{"formula": "TlZnCrCl6", "sg": "P312", "xc": "HSE06", "theoretical direct band gap [eV]": 3.48, "theoretical fundamental gap including spin–orbit effects [eV]": 3.31}
{"formula": "SrPdCu4", "sg": "No. 216", "xc": "r2SCAN", "real permittivity ε′ at 633 nm": -8.8, "dielectric loss factor ε″ at 633 nm wavelength": 13}
{"formula": "YWO4Br", "sg": "No. 12", "xc": "r2SCAN", "band-gap shift per unit pressure [meV/GPa]": -24.5, "theoretical volume deformation potential of the band gap a_V [eV]": 1.93, "B [GPa]": 78.5}
{"formula": "BiMgNi2O6", "sg": "No. 146", "xc": "r2SCAN+U", "plasma frequency ω_p [eV]": 1.90, "√⟨v_F²⟩ [×10⁵ m/s]": 2.77, "figure of merit ρ_0λ [×10⁻¹⁶ Ω m²]": 40.1, "lowest free-carrier plasma energy [eV]": 1.75, "largest principal plasma frequency [eV]": 2.17, "ρλ product along the best axis [×10⁻¹⁶ Ω m²]": 33.4}
{"formula": "C5H9CdClN2S3", "sg": "No. 2", "xc": "r2SCAN+rVV10", "C 2p orbital occupancy per atom": 2.8, "band center ε_2p − E_VBM of occupied C states [eV]": -4.94, "S 3p orbital occupancy per atom": 3.9, "band center ε_3p − E_VBM of occupied S states [eV]": -2.61, "Cl 3p orbital occupancy per atom": 5.7, "band center ε_3p − E_VBM of occupied Cl states [eV]": -1.80}
{"formula": "Ca2MgBi2", "sg": "No. 36", "xc": "r2SCAN+rVV10", "average Bader charge of Ca [e]": 1.40, "average Bader charge of Mg [e]": 1.48, "average Bader charge of Bi [e]": -2.14}
{"formula": "Ca2La3YTe6", "sg": "No. 12", "xc": "r2SCAN+rVV10", "plasma frequency ω_p [eV]": 3.48, "√⟨v_F²⟩ [×10⁵ m/s]": 5.54, "figure of merit ρ_0λ [×10⁻¹⁶ Ω m²]": 23.6, "lowest free-carrier plasma energy [eV]": 3.14, "largest principal plasma frequency [eV]": 3.68, "ρλ product along the best axis [×10⁻¹⁶ Ω m²]": 21.7}
{"formula": "Cs2SrPa2O7", "sg": "No. 139", "xc": "r2SCAN", "average Bader charge of Cs [e]": 0.84, "average Bader charge of Sr [e]": 1.67, "average Bader charge of Pa [e]": 2.92, "average Bader charge of O [e]": -1.31}